Computed values

Formula  Space group  System  Functional  Result
AlGaInAs₃  -  thin film exposing the (10-10) face, about 7 Å thick, orientation given in the ordered crystal's axes, with phosphorus in place of the outermost arsenic  DFT-PBEsol  ionisation energy 5.33 eV
GaBAsSb  #160  -  DFT-PBEsol  cell volume per atom 20.3 Å³ per atom